Calculated properties

Crystal	Symmetry	Method	Result
Cu17Mg7O24	Pmm2	r²SCAN+U	mean Bader atomic volume of copper 9.5 Å^3; mean Bader atomic volume of magnesium 4.6 Å^3; mean Bader atomic volume of oxygen 11.8 Å^3
BaEuSn	Pnma	r2SCAN	mean Bader atomic volume of barium 33.8 Å^3; mean Bader atomic volume of europium 26.9 Å^3; mean Bader atomic volume of tin 58.8 Å^3
FrUZrTe5	Pmma	r²SCAN+rVV10	mean Bader atomic volume of francium 41.8 Å^3; mean Bader atomic volume of uranium 22.3 Å^3; mean Bader atomic volume of zirconium 14.8 Å^3; mean Bader atomic volume of tellurium 40.9 Å^3
Mg10Ag3Au3	P-62m	r2SCAN	mean Bader atomic volume of magnesium 7.3 Å^3; mean Bader atomic volume of silver 37.7 Å^3; mean Bader atomic volume of gold 41.2 Å^3
RaAcCuTe3	Cmcm	r²SCAN+rVV10	mean Bader atomic volume of radium 33.3 Å^3; mean Bader atomic volume of copper 17.8 Å^3; mean Bader atomic volume of actinium 26.4 Å^3; mean Bader atomic volume of tellurium 45.8 Å^3
YFeAl	Amm2	r2SCAN	mean Bader atomic volume of yttrium 16.4 Å^3; mean Bader atomic volume of iron 19.9 Å^3; mean Bader atomic volume of aluminum 19.8 Å^3
MnInZrS3	Cmcm	r2SCAN	mean Bader atomic volume of manganese 12.4 Å^3; mean Bader atomic volume of indium 26.1 Å^3; mean Bader atomic volume of zirconium 13.1 Å^3; mean Bader atomic volume of sulfur 26.0 Å^3
Ta3Mn2Ru	P4/mmm	r2SCAN	mean Bader atomic volume of tantalum 14.2 Å^3; mean Bader atomic volume of manganese 13.6 Å^3; mean Bader atomic volume of ruthenium 18.0 Å^3
ZrVB2	Amm2	r2SCAN	mean Bader atomic volume of zirconium 13.0 Å^3; mean Bader atomic volume of vanadium 11.2 Å^3; mean Bader atomic volume of boron 10.7 Å^3
Zr2RuPdSb2	I-42d	r2SCAN	mean Bader atomic volume of zirconium 15.2 Å^3; mean Bader atomic volume of ruthenium 21.9 Å^3; mean Bader atomic volume of palladium 21.8 Å^3; mean Bader atomic volume of antimony 26.4 Å^3
CaIn2Si2O8	P21/c	r2SCAN	mean Bader atomic volume of calcium 12.1 Å^3; mean Bader atomic volume of indium 13.8 Å^3; mean Bader atomic volume of silicon 2.9 Å^3; mean Bader atomic volume of oxygen 17.5 Å^3
WN	Cm	r2SCAN	mean Bader atomic volume of tungsten 12.2 Å^3; mean Bader atomic volume of nitrogen 9.6 Å^3
Fr2B12H12	Fm-3	r2SCAN	mean Bader atomic volume of francium 42.3 Å^3; mean Bader atomic volume of boron 6.7 Å^3; mean Bader atomic volume of hydrogen 11.8 Å^3
C10H9ClN4S	P-1	r²SCAN+rVV10	mean Bader atomic volume of carbon 9.7 Å^3; mean Bader atomic volume of hydrogen 6.4 Å^3; mean Bader atomic volume of nitrogen 13.4 Å^3; mean Bader atomic volume of sulfur 31.9 Å^3; mean Bader atomic volume of chlorine 28.4 Å^3
Y4SnBi2	I-42d	r²SCAN+rVV10	mean Bader atomic volume of yttrium 18.6 Å^3; mean Bader atomic volume of tin 42.5 Å^3; mean Bader atomic volume of bismuth 42.8 Å^3
CrTiVTe4	Cm	r2SCAN	mean Bader atomic volume of chromium 12.8 Å^3; mean Bader atomic volume of titanium 11.8 Å^3; mean Bader atomic volume of vanadium 12.7 Å^3; mean Bader atomic volume of tellurium 35.0 Å^3
η-carbide Mo6Ni6C	-	r2SCAN	mean Bader atomic volume of molybdenum 13.9 Å^3; mean Bader atomic volume of nickel 10.9 Å^3; mean Bader atomic volume of carbon 9.8 Å^3
Ta2RhIrGe2	Pm	r2SCAN	mean Bader atomic volume of tantalum 14.5 Å^3; mean Bader atomic volume of rhodium 19.8 Å^3; mean Bader atomic volume of iridium 22.6 Å^3; mean Bader atomic volume of germanium 17.2 Å^3
Rh3PtGe2	Pmc21	r2SCAN	mean Bader atomic volume of rhodium 15.0 Å^3; mean Bader atomic volume of platinum 17.1 Å^3; mean Bader atomic volume of germanium 11.6 Å^3
Fe7C3	Pnma	r2SCAN	mean Bader atomic volume of iron 9.3 Å^3; mean Bader atomic volume of carbon 8.7 Å^3
LaMgSi	C2/m	r2SCAN	mean Bader atomic volume of lanthanum 25.8 Å^3; mean Bader atomic volume of magnesium 13.3 Å^3; mean Bader atomic volume of silicon 35.2 Å^3
KAgScCl5	C2/c	r²SCAN+rVV10	mean Bader atomic volume of potassium 21.9 Å^3; mean Bader atomic volume of silver 23.5 Å^3; mean Bader atomic volume of scandium 9.7 Å^3; mean Bader atomic volume of chlorine 31.2 Å^3
C16H18O2S	P21	r²SCAN+rVV10	mean Bader atomic volume of carbon 10.1 Å^3; mean Bader atomic volume of hydrogen 6.5 Å^3; mean Bader atomic volume of oxygen 15.0 Å^3; mean Bader atomic volume of sulfur 27.2 Å^3
AgRuF5	C2/c	r2SCAN	mean Bader atomic volume of silver 19.3 Å^3; mean Bader atomic volume of ruthenium 10.7 Å^3; mean Bader atomic volume of fluorine 13.9 Å^3
Ca4Ga2Si5	P2/m	r2SCAN	mean Bader atomic volume of calcium 14.3 Å^3; mean Bader atomic volume of gallium 23.7 Å^3; mean Bader atomic volume of silicon 27.1 Å^3
SrMg30MnO32	P4/mmm	r²SCAN+U	mean Bader atomic volume of strontium 13.1 Å^3; mean Bader atomic volume of magnesium 4.5 Å^3; mean Bader atomic volume of manganese 9.1 Å^3; mean Bader atomic volume of oxygen 14.3 Å^3
Sr2Sb2Se5	Ima2	r²SCAN+rVV10	mean Bader atomic volume of strontium 21.0 Å^3; mean Bader atomic volume of antimony 26.0 Å^3; mean Bader atomic volume of selenium 37.1 Å^3
Fe5RhPt4	Pmmm	r2SCAN	mean Bader atomic volume of iron 10.0 Å^3; mean Bader atomic volume of rhodium 15.9 Å^3; mean Bader atomic volume of platinum 18.0 Å^3
LiPt2	Fd-3m	r2SCAN	mean Bader atomic volume of lithium 3.9 Å^3; mean Bader atomic volume of platinum 23.1 Å^3
Y5Tl4In	P4/mmm	r2SCAN	mean Bader atomic volume of yttrium 18.6 Å^3; mean Bader atomic volume of thallium 35.5 Å^3; mean Bader atomic volume of indium 34.8 Å^3
Ca2CoF7	Pnma	r²SCAN+U	mean Bader atomic volume of calcium 11.8 Å^3; mean Bader atomic volume of cobalt 7.1 Å^3; mean Bader atomic volume of fluorine 14.8 Å^3
Hf3InP	Cmcm	r2SCAN	mean Bader atomic volume of hafnium 17.6 Å^3; mean Bader atomic volume of indium 28.6 Å^3; mean Bader atomic volume of phosphorus 22.1 Å^3